Calculated properties

binary-encounter-Bethe (BEB) theory on G0W0 levels//ωB97X-D3(BJ) predicts that gaseous V(NEtMe)4 (name: tetrakis(ethylmethylamido)vanadium) (remark: not checked against measurements) has a peak total electron-impact ionization cross section of 52.5 Å² and an electron energy at the peak of the ionization cross section of 73 eV. binary-encounter-Bethe (BEB) theory on G0W0 levels//ωB97X-D3(BJ) gives gaseous RuCl2(CO)2 (name: dicarbonyldichlororuthenium) (remark: not checked against measurements) a peak total electron-impact ionization cross section of 17.9 Å² and an electron energy at the peak of the ionization cross section of 78 eV. binary-encounter-Bethe (BEB) theory on G0W0 levels//ωB97X-D3(BJ) gives gaseous GeCl2(NMe3) (name: dichloro(trimethylamine)germanium) (remark: this method missed its lab check) a peak total electron-impact ionization cross section of 22.3 Å². binary-encounter-Bethe (BEB) theory on G0W0 levels//ωB97X-D3(BJ) gives gaseous InMe2(PH3) (name: dimethyl(phosphine)indium) (remark: this method missed its lab check) a peak total electron-impact ionization cross section of 17.2 Å². binary-encounter-Bethe (BEB) theory on Hartree-Fock orbitals with an ωB97M-V threshold gives gaseous GaBr3(OMe2) (name: tribromo(dimethyl ether)gallium) (remark: this method missed its lab check) a peak total electron-impact ionization cross section of 20.8 Å². binary-encounter-Bethe (BEB) theory on G0W0 levels//ωB97X-D3(BJ) gives gaseous SiH2Cl2 (name: dichlorosilane (DCS)) (remark: this method missed its lab check) a peak total electron-impact ionization cross section of 10.4 Å². binary-encounter-Bethe (BEB) theory on Hartree-Fock orbitals with an ωB97M-V threshold gives gaseous Si(nPr)Cl (name: chloro(propyl)silicon) (remark: this method missed its lab check) a peak total electron-impact ionization cross section of 14.6 Å². binary-encounter-Bethe (BEB) theory on G0W0 levels//ωB97X-D3(BJ) gives gaseous MoCl4I (name: tetrachloroiodomolybdenum) (remark: not checked against measurements) a peak total electron-impact ionization cross section of 24.1 Å² and an electron energy at the peak of the ionization cross section of 65 eV.